non-crystalline In–Ga–Zn oxide with [In]:[Ga]:[Zn] = 1:2:1, O atom (bonded to 2 Ga and 1 Zn; 2.67 Å from the defect) at an O vacancy holding one H (charge +1; as H on metal; the missing O was bonded to 1 In, 2 Ga and 1 Zn; nearest metals Ga at 1.8 Å, In at 2.0 Å, Ga at 2.5 Å, Zn at 2.6 Å and Ga at 3.7 Å) by DFT-r2SCAN (remark: not checked against measurements; a learned potential made the glass; without the cell's charged background, about 0.2 eV higher per unit of positive charge; with the core hole its sign may differ) → O 1s binding energy shift without final-state effects, relative to the O average in the defect-free film 0.04 eV, O 1s BE shift (initial state only, same atom, defective minus pristine) 0.22 eV
a free-standing (112) film of 8 cation layers cut from tetragonal (P42/nmc) Hf0.5Zr0.5O2, indexed on a 3.6 × 3.6 × 5.2 Å cell, Hf and Zr in alternate planes, 1×2 cell, bare by r2SCAN+rVV10 (remark: not checked against measurements) → E(parent bulk) − E(monoclinic P21/c bulk) 94.9 meV per cation
α-quartz SiO2 [P3221], C on O's site next to Ge on Si's site, charge -2 by DFT-r2SCAN → O Bader charge (one atom, 3.9 Å from the defect center) -1.64 e, Si Bader charge (one atom, 5.0 Å from the defect center) 3.20 e, O Bader charge (one atom, 5.3 Å from the defect center) -1.63 e
(Al, Ta) co-doped rutile TiO2 with 1 Al and 1 Ta on Ti sites in 8 formula units, lowest arrangement found, (110) film clamped to the lattice of RuO2, space group Cm by r2SCAN+rVV10 (remark: not checked against measurements; for one orientation of the dopants) → average bond length dav of Ti 1.952 Å, smallest nearest-neighbor distance around Ti 1.821 Å, effective coordination number of Ti 5.6, maximum displacement of titanium atoms from their ideal sites 0.22 Å, average bond length dav of Al 1.931 Å, smallest nearest-neighbor distance around Al 1.901 Å
Cl-covered Si(110), band of the symmetric Si-Cl stretch of Cl bonded to Si (one mode per cell) at the reacting site after the step SiCl2(g) + Cl* → SiCl3* (at a surface Si atom), 1.3 nm² cell by DFT-PBEsol (remark: not checked against measurements; the product may have lower forms) → IIR per cell (E ⊥ surface) 36 km/mol
reaction Ir(MeCp)(chd)* + H* → Ir(chd)* + MeCpH* on Ir(111), MeCpH: 1-methylcyclopentadiene, chd: 1,3-cyclohexadiene by r2SCAN+rVV10//rev-vdW-DF2 (remark: this method puts whole depositions too far uphill) → energy of reaction with all species adsorbed separately -2.72 eV
NH3-facilitated water attack on cluster-modeled SiO2 (Si(OSiH3)2F-OSiH3) with Si-O bond rupture in an aqueous medium, 3 further explicit waters, etchant at 1 mol/L, associative path by LC-ωPBE-D3(BJ)/SMD//B3LYP-D4 (remark: this method missed its lab check) → G_rel of the reactant complex (RC) at 25 °C, with the infinitely separated reactants set to zero 29.9 kJ mol⁻¹, ΔG at 25 °C from the separated reactants to the first transition state (Si–O bond formation with hydrogen transfer) 59.7 kJ mol⁻¹, G_rel of the 1st intermediate (adduct, T = 25 °C, referenced to separated reactants) 8.4 kJ mol⁻¹, free energy of intermediate 2 (an adduct) with respect to the isolated reactants at 25 °C 55.1 kJ mol⁻¹, G_rel of the 3rd intermediate (adduct, T = 25 °C, zero at isolated reactants) 54.0 kJ mol⁻¹, free energy of the product complex with respect to the isolated reactants at 25 °C 10.4 kJ mol⁻¹
gaseous Pb(OH)4 by PBE0-D3(BJ) → Pb-O bond length (central atom to ligand) 2.046 Å, intrinsic atomic orbital charge on the central Pb 1.72 e, Bader charge of the central Pb atom 2.09 e
the aqueous cleavage of the Si-Si bond of SiH2(OH)-SiH2PH2 (a cluster model of phosphorus-doped silicon) by HF2⁻, 3 further explicit waters, etchant at 1 mol/L, associative path by ωB97M-V/C-PCM//B3LYP-D4 (remark: this method missed its lab check) → Gibbs energy of activation at 25 °C taken as the largest increase from the reactants or any preceding minimum 63.3 kJ mol⁻¹, log10 of the pseudo-first-order Eyring rate constant per bond in s⁻¹ at 25 °C and 1 mol/L etchant 1.7
the second transition state in the aqueous cleavage of the Si-Ge bond of SiH-Ge at a corner of a ten-atom cage cut from silicon and capped with H, as on a (111) face, with Si elsewhere (a cluster model of SiGe) by OH⁻, 3 further explicit waters, etchant at 1 mol/L, direct path with no adduct; at this point: H transfer by ωB97M-V/SMD//B3LYP-D4 → IAO charge on the central Si atom 0.71 e, IAO charge q(Ge) of the leaving atom -0.16 e
bare Ru(0001) slab, reaction MoO2Cl2 → MoO2Cl* + Cl* at a full inhibitor layer of butanal (bound by butanal → C4H7O* + ½ H2; 3.8 per nm²), less one molecule per cell,, 1.57 nm² cell, gas at 10 Pa by transition-state theory on rev-vdW-DF2//r2SCAN+rVV10 (remark: not checked against measurements; the inhibitors move aside, over an unknown barrier; with estimated vibrations) → base-10 logarithm of the per-site forward rate in s⁻¹ at 400 °C, assuming no reverse reaction 4.2
gaseous IrOCl4⁺, singlet, rearranged, cation of: tetrachlorooxoiridium by B2GP-PLYP-D3(BJ)//ωB97X-D3(BJ) → S–T gap E_triplet − E_singlet (without ZPVE) 0.68 eV
Cd1 Na2 Sn1 [P63/mmc], r2SCAN structure by HSE06 + Boltzmann transport with a constant mean free path (remark: the same calculation in r2SCAN missed its lab check; its Fermi surface is small, so slight doping could change this greatly; so anisotropic that a polycrystal's value can lie far from the mean) → apparent carrier conc. n_Hall at 295 K (from magnitude of avg. RH) 0.0218 ×10²² cm⁻³, μH/λ at 295 K (mean free path λ in nm) 6.09 cm² V⁻¹ s⁻¹
gas-phase dissociative ionization e⁻ + SiEt(NMe2) → SiEt + NMe2⁺ + 2 e⁻ by CCSD(T)//ωB97X-D3(BJ) (remark: not checked against measurements; a ground state's spin is unsure; the ion is taken intact, though it has a lower isomer) → thermochemical onset at 0 K 13.00 eV
gaseous ScCl3(C2H4), name: trichloro(ethylene)scandium by binary-encounter-Bethe (BEB) theory on Hartree-Fock orbitals with an ωB97M-V threshold (remark: not checked against measurements; Hartree-Fock's electronic state may differ from DFT's) → total electron impact ionisation cross-section at 100 eV 16.4 Å², total electron impact ionisation cross-section at 200 eV 12.8 Å², total electron impact ionisation cross-section at 500 eV 7.47 Å², total electron impact ionisation cross-section at 1000 eV 4.51 Å²
elementary step CH2NH* → CHNH* + H* at the Al/Rh-terminated (110) surface of RhAl by harmonic transition-state theory on r2SCAN+rVV10//rev-vdW-DF2 (remark: the same calculation in rev-vdW-DF2 missed its lab check on barriers) → log10 k_fwd (s⁻¹) at 200 °C 11.9, log10 k_fwd (s⁻¹) at 300 °C 12.1, log10 k_fwd (s⁻¹) at 400 °C 12.3, log10 of the site-normalized backward rate constant in s⁻¹ at unit coverages, 300 °C 7.4, common logarithm of the reaction probability per molecule striking the surface from the gas at 300 °C 0.0
c-In2O3, V_In, charge +2, spin 3/2, on the In site with 6 O at a mean 2.19 Å, about C2 symmetry, nucleus: O with 1 O at 1.31 Å and 1 In at 2.47 Å, 3.51 Å from the atom with the most spin, mean of 2 alike by DFT-HSE06 (remark: a lower, rearranged state exists; the state is in doubt; the ground state is unsure) → Fermi contact hyperfine coupling a_iso of ¹⁷O -15.9 MHz, ¹⁷O anisotropic hfi parameter (A∥ − a)/2 -28.0 MHz, atomic spin population (Voronoi partitioning) 0.480 electrons, net s-electron spin within the atom's projector augmented-wave sphere 0.009 electrons, local p-channel spin population (PAW-sphere projection) 0.399 electrons
adsorbed TaCl5 on the O-terminated TiN(111) surface, where O fully occupies the next N layer and every third O carries one H, coverage 1.08 per nm², intact by r2SCAN+rVV10 (remark: not checked against measurements; an idealized termination; a bond of the surface opens) → binding energy to the surface (negative if bound) -1.10 eV
wurtzite AlN with germanium substituted on 6.25% of cation sites and a compensating cation-vacancy concentration of 2.08% of cation sites, stress-free, one quasi-random Al44Ge3N48 cell, single domain by r2SCAN+rVV10 (remark: not checked against measurements) → e33 piezoelectric coefficient 1.56 C/m2, e31 piezoelectric coefficient -0.64 C/m2, e15 piezoelectric coefficient -0.31 C/m2, e31,f -1.09 C/m2
bare (0001) face of alpha-phase Al2O3, reaction Al* + 3 CF3COOH(g) → Al vacancy holding 3 H + Al(CF3COO)3(g) at a top Al atom (originally bonded to 3 O), 1.37 nm² cell by RPBE//r2SCAN+rVV10 (remark: r2SCAN+rVV10 missed its lab check on which materials etch) → energy change of the overall reaction per etched atom -1.38 eV
non-crystalline In–Ga–Zn oxide with [In]:[Ga]:[Zn] = 5:1:6, Zn atom (bonded to 4 O at 1.90 to 2.01 Å), defect-free, quenched sample 2 by r2SCAN with semicore states (remark: such values missed their lab check; a learned potential made the glass) → zinc-67 quadrupolar coupling C_Q 15.5 MHz
AlH2(N(CH3)2)/W(110) by optB88-vdW//rev-vdW-DF2 (remark: the same calculation in rev-vdW-DF2 missed its lab check on binding energies) → harmonic-oscillator adsorption free energy at 10 Pa, 200 °C -1.88 eV, harmonic-oscillator adsorption free energy at 10 Pa, 300 °C -1.59 eV, harmonic-oscillator adsorption free energy at 10 Pa, 400 °C -1.30 eV
the reaction Al(CH3)2* → Al(CH3)* + CH3* on Mo(111) by r2SCAN+rVV10//rev-vdW-DF2 (remark: the same calculation in rev-vdW-DF2 missed its lab check) → forward barrier Ea,fwd, referenced to the adsorbed reactant 0.36 eV
Os [P63/mmc], O migration by the interstitial mechanism by RPBE on rescaled r2SCAN geometries (remark: the same calculation in r2SCAN missed its lab check on diffusivities; reaching this path from the most stable site may cost more) → Em (3D diffusion, without ZPE) 2.09 eV, migration energy Em for three-dimensional diffusion including r2SCAN ZPE 2.05 eV